With r2SCAN meta-GGA, we obtain for Li2CaPbCl6 (space group R3) an average electron effective mass of 1.30 m₀.